In experiments on MgFe2O4 (cubic, Fd-3m), the density is 4.52 g/cm³.
Task: estimate the PBEsol result for MgFe2O4 (space group I41/amd).
Answer: unit-cell edge length a 5.862 angstrom, lattice parameter c 8.607 angstrom, theoretical density 4.491 g/cm³, mean NN distance 1.982 angstrom, smallest first-neighbour distance of iron 1.987 angstrom and distance from Fe to its farthest first-shell neighbor 2.056 angstrom

Task: estimate the PBE result for ordered Ga$_{2.5}$Al$_{0.5}$N$_{2}$P (space group P3m1).
Answer: unit-cell edge length a 3.413 angstrom, lattice parameter c 17.05 angstrom, theoretical density 4.764 g/cm³, mean NN distance 2.036 angstrom, smallest first-neighbour distance of gallium 1.975 angstrom and distance from Ga to its farthest first-shell neighbor 2.238 angstrom

Q: What does PBE give for YIn$_{3}$N$_{4}$ (space group Cmmm) (+1.5% isotropic strain within the (100) plane)?
A: The unit-cell edge length a is 6.643 angstrom, the b-axis length is 9.603 angstrom, the lattice parameter c is 3.452 angstrom, the theoretical density is 7.381 g/cm³, the mean NN distance is 2.381 angstrom and the smallest first-neighbour distance of nitrogen is 2.358 angstrom.

Q: What does r²SCAN give for Hf$_{8}$N$_{5}$ (space group P$\bar{4}$m2)?
A: The unit-cell edge length a is 4.485 angstrom, the lattice parameter c is 9.139 angstrom, the theoretical density is 13.53 g/cm³, the mean NN distance is 2.207 angstrom, the smallest first-neighbour distance of hafnium is 2.148 angstrom and the distance from Hf to its farthest first-shell neighbor is 2.342 angstrom.

When unstrained HgGa2Se4 (defect chalcopyrite, I-4) is measured, the density is 6.18 g/cm³. When unstrained HgGa2Se4 (tetragonal, I-4) is measured, a = 5.72, c = 10.762 Å (ordered phase).
Task: estimate the r²SCAN result for defect chalcopyrite HgGa2Se4 (space group I-4) (+2% biaxial strain in the (001) plane).
Answer: unit-cell edge length a 5.928 angstrom, lattice parameter c 10.60 angstrom, theoretical density 5.851 g/cm³, mean NN distance 2.465 angstrom, smallest first-neighbour distance of gallium 2.426 angstrom and distance from Ga to its farthest first-shell neighbor 2.429 angstrom

Q: What does rev-vdW-DF2 give for MoReSe$_{4}$ (space group P$\bar{6}$m2) (at 1.5 GPa)?
A: The unit-cell edge length a is 3.272 angstrom, the lattice parameter c is 12.67 angstrom, the theoretical density is 8.453 g/cm³, the mean NN distance is 2.533 angstrom, the smallest first-neighbour distance of selenium is 2.533 angstrom and the distance from Se to its farthest first-shell neighbor is 2.533 angstrom.

Task: estimate the rev-vdW-DF2 result for ordered Sn$_{0.5}$Ge$_{0.5}$Te$_{2}$ (space group Cmc2$_{1}$).
Answer: unit-cell edge length a 4.258 angstrom, b-axis length 14.64 angstrom, lattice parameter c 11.94 angstrom, theoretical density 6.264 g/cm³, mean NN distance 2.814 angstrom and smallest first-neighbour distance of tin 2.917 angstrom

Q: What does PBE give for IrCoSi$_{2}$ (space group P2$_{1}$) (uniaxial [001] strain of -1.2%)?
A: The unit-cell edge length a is 4.623 angstrom, the b-axis length is 4.651 angstrom, the lattice parameter c is 4.570 angstrom, the theoretical density is 10.39 g/cm³, the mean NN distance is 2.369 angstrom and the smallest first-neighbour distance of silicon is 2.332 angstrom.